MACE-MPA-0 (machine-learned potential) gives B1 CdSe (+0.75% uniaxial deformation along [001]) an energy relative to the unstrained cell of 0.297 meV/atom and a uniaxial stress, positive in tension of 0.527 GPa.
DFT (LDA) gives Sc2Al3SiGe in P-1 (P-1 atomic arrangement with 0% mixed pairs) (remark: doubtful: it includes the strain energy of another functional's geometry) an energy relative to the Cm order of -1.753 meV/atom.